We ran r2SCAN+D3(BJ) on a two-dimensional structure of LiSnBr₃ and found that its ionization potential (IP) is 6.7 eV.

When the TlInF₃ (100) surface in I4/mmm (8.6 Å thick film) is calculated with DFT (r2SCAN), the ionization potential (IP) is 5.8 eV.

When a two-dimensional structure of Hf₂PtSe₃Te₃ in Cm (2L) is calculated with DFT (LDA) (remark: doubtful: the cells may differ in a second way, such as a distortion that only some of them made, so their differences needn't come from the stated change), the ionization potential (IP) is 5.0 eV.

When the silicon (001) surface in C2/m (slab thickness 12.5 Å, H-passivated) is calculated with DFT (r2SCAN), the ionization potential (IP) is 4.6 eV.

We ran sX-LDA on the corundum-type indium sulphide (10-10) surface (3.8 Å thick film) and found that its ionization potential (IP) is 7.0 eV.

When the Sr₅CaO₆ (010) surface in C2/m (10.8 Å thick film) is calculated with HSE12, the ionization potential (IP) is 4.1 eV.

We ran HISS on the (11-20) surface of V2Ru3Ge2 in R3m (8.3 Å film) and found that its ionization potential (IP) is 4.7 eV.

We ran r2SCAN+D4 on a two-dimensional structure of aluminum thiophosphate in C2/m (layer count 1) and found that its ionization potential (IP) is 6.5 eV.

We ran r2SCAN+rVV10 on a sheet of PtS2 in Pbca (4 layers) and found that its ionization potential (IP) is 5.4 eV.

When the calcium nitride hydride (11-20) surface in R-3m (7.1 Å thick film) is calculated with hybrid DFT (HSE06), the ionization potential (IP) is 3.2 eV.

When the (100) surface of RbLiCl2 in P4/nmm (7.1 Å film) is calculated with HSE12s, the ionization potential (IP) is 7.4 eV.

When the BaI₄ (010) surface in P-1 (15.7 Å thick film) is calculated with hybrid DFT (HSE06), the ionization potential (IP) is 6.5 eV.

We ran DFT (r2SCAN) on the Sr₅S₄Se (100) surface in C2/m (12.3 Å thick film) and found that its ionization potential (IP) is 3.5 eV.

We ran DFT (PBEsol) on the Rb₂MoO₂S₂ (001) surface in C2/c (8.4 Å thick film) and found that its ionization potential (IP) is 5.7 eV.

When the Al₂B₂P₃As (11-20) surface in P3m1 (3.5 Å thick film) is calculated with hybrid DFT (HSE06), the ionization potential (IP) is 5.8 eV.

When the Y₆CoBr₁₀ (001) surface in P-1 (8.4 Å thick film) is calculated with HISS, the ionization potential (IP) is 4.4 eV.

When the (010) surface of Ga2AlBAs4 in Cm (3.8 Å film) is calculated with optPBE-vdW, the ionization potential (IP) is 5.5 eV.

We ran HISS on the In₂Al₃P₄Sb (010) surface in Cm (6.1 Å thick film) and found that its ionization potential (IP) is 6.0 eV.

We ran HISS on the AlBN₂ (010) surface in Pc (5.6 Å thick film) and found that its ionization potential (IP) is 6.1 eV.

We ran HISS+SOC on the InBiSe₂ (10-10) surface in R-3m (11.0 Å thick film) and found that its ionization potential (IP) is 4.7 eV.

When the CaAl₂Te₄ (100) surface in P4/nbm (4.0 Å thick film) is calculated with r2SCAN+D4, the ionization potential (IP) is 5.7 eV.

We ran DFT (PBEsol) on the lithium superoxide (001) surface in Pbca (11.0 Å thick film) and found that its ionization potential (IP) is 4.8 eV.

When the (110) surface of CaV3O8 in C2/m (14.0 Å film) is calculated with r2SCAN+rVV10, the ionization potential (IP) is 5.3 eV.

We ran HSE06+D3(BJ) on a two-dimensional structure of ZrSn₄S₁₀ in C2/m (2L) and found that its ionization potential (IP) is 7.3 eV.